Computed values

ZnTe (P6₄22), -2.4% equibiaxial strain in (11-20) by BEEF-vdW => lowest optical phonon frequency at Γ (imaginary shown as negative) 10.49 cm⁻¹
NaAgCdSiTe4 (I-4) by HSE06 hybrid DFT => lowest optical phonon frequency at Γ (imaginary shown as negative) 24.03 cm⁻¹
MgKRbH₄ (I4mm), pressure: 15 GPa by r2SCAN meta-GGA => lowest optical phonon frequency at Γ (imaginary shown as negative) 116.9 cm⁻¹, average high-frequency dielectric constant 3.316, static refractive index n(0) averaged over directions 1.821, optical birefringence (extraordinary minus ordinary) -0.016
VTa₂B₄ (Immm) by SevenNet-l3i5 (machine-learned potential) => lowest optical phonon frequency at Γ (imaginary shown as negative) 115.6 cm⁻¹
Ga₃Sr₂Ge (Pmm2) by PET-OMat-S (machine-learned potential) => lowest optical phonon frequency at Γ (imaginary shown as negative) 39.04 cm⁻¹
Ag₅Sr (F-43m) by HSE06 hybrid DFT => lowest optical phonon frequency at Γ (imaginary shown as negative) 48.12 cm⁻¹
SrGeAs₂O₈ (C2/m) by CAM-B3LYP => lowest optical phonon frequency at Γ (imaginary shown as negative) 22.56 cm⁻¹
Mo₄W₃Ta (Pmmm), (100)-plane biaxial strain: +1.5%, cell clamped out of plane by r2SCAN meta-GGA => lowest optical phonon frequency at Γ (imaginary shown as negative) 95.77 cm⁻¹
cubic NbC, sheared by +5.4% between the [110] and [001] axes by DFT (PBEsol) => lowest optical phonon frequency at Γ (imaginary shown as negative) 537.6 cm⁻¹
delta-WC, -1.5% equibiaxial strain in (11-20) by HSE06 hybrid DFT => lowest optical phonon frequency at Γ (imaginary shown as negative) 635.9 cm⁻¹
RbSi (P-62m) by DFT (PBEsol) => lowest optical phonon frequency at Γ (imaginary shown as negative) 11.62 cm⁻¹
PO2 (Im-3) by DFT-LDA => lowest optical phonon frequency at Γ (imaginary shown as negative) 18.81 cm⁻¹
YNa₂SbO₄ (P2/m) by HSE06 hybrid DFT => lowest optical phonon frequency at Γ (imaginary shown as negative) -225.8 cm⁻¹
AlInO₃ (Pm-3m) by DFT-LDA => lowest optical phonon frequency at Γ (imaginary shown as negative) -298.8 cm⁻¹
NiAuCo (I4mm) by r2SCAN meta-GGA => lowest optical phonon frequency at Γ (imaginary shown as negative) 106.1 cm⁻¹
BeRb₂O₂ (I4/mmm) by MACE-MPA-0 (machine-learned potential) => lowest optical phonon frequency at Γ (imaginary shown as negative) 58.36 cm⁻¹